First-principles data

Within PBEsol, tetragonal NbCu in No. 123 is found to have an electronic density of states near the Fermi level (within about 0.2 eV) of 0.870 states/eV per atom and an average band velocity magnitude at E_F of 5.082 10⁵ m/s.
Within r2SCAN, triclinic RbPH in No. 1 (at the lattice parameters of CsPH) is found to have an effective mass of electrons of 0.55 m_e.
Within vdW-DF-cx, monoclinic Ba2MnB2O6 in No. 12 (spins antiparallel between neighbouring (110) planes) (remark: doubtful: it includes the strain energy of another functional's geometry) is found to have an energy difference ΔE with respect to the ferromagnetically initialised state of -16.67 meV per Mn atom.
Within optPBE-vdW, Y3CoZn2 in P4/mmm (at 3 GPa) (remark: doubtful: the average over energy may be far from the value at the Fermi level itself, and can even change the other way) is found to have an electronic density of states near the Fermi level (within about 0.2 eV) of 0.766 states/eV per atom.
Within PBEsol, orthorhombic RuPtNi4Si6 in No. 25 is found to have a Debye temperature Θ_D from the average sound velocity of 472.2 K.
orthorhombic Sr2Pd3Ag4 in No. 69 was studied in MACE-MPA-0 (machine-learned potential) (remark: without LO-TO splitting), where its top zone-centre optical mode equals 199 cm-1.
Within PET-OMAD-S (machine-learned potential), trigonal ZnHg4S5 in No. 156 is found to have a lowest zone-centre optic mode frequency (negative when imaginary) of 12.31 cm-1.
trigonal Nb2MoS2Se4 in No. 156 (+2.4% uniaxial deformation along [11-20], cell otherwise fixed) was studied in LDA, where its electronic density of states near the Fermi level (within about 0.2 eV) equals 0.627 states/eV per atom.
FeRh4ZnSn2 in P4/mmm was studied in rVV10 (remark: not the ground state), where its enthalpy of formation equals -0.32 eV per atom.
hexagonal BaRh2Sn in No. 194 was studied in PBEsol, where its electronic density of states near the Fermi level (within about 0.2 eV) equals 0.674 states/eV per atom.
Within MACE-MPA-0 (machine-learned potential), cubic Ba4Fe in No. 221 is found to have a mean atomic volume of 52.0 Å3/atom.
Within PET-MAD-S 1.6 (machine-learned potential), CsNa2NbO4 in I-42m is found to have a mean atomic volume of 17.8 Å3/atom.
rhombohedral Pb3SnHgSe5 in No. 160 was studied in r2SCAN, where its hole effective mass (harmonic mean over directions) equals 0.367 m_e.
Within PBEsol, double perovskite LiBa2O6I is found to have a modulus of rigidity (Hill average) of 47.44 GPa, a VRH Young's modulus of 120.5 GPa, a second-order elastic constant C11 of 125.5 GPa, a second-order elastic constant C12 of 68.29 GPa, a second-order elastic constant C44 of 66.62 GPa and a VRH Poisson's ratio of 0.270.
Within PET-OMat-S (machine-learned potential), Mn2Fe4CoNi5 in Pmm2 is found to have an enthalpy of formation of -0.02 eV per atom.
Within r2SCAN, orthorhombic Sr4Pt3P in No. 25 is found to have a mean atomic volume of 26.8 Å3/atom.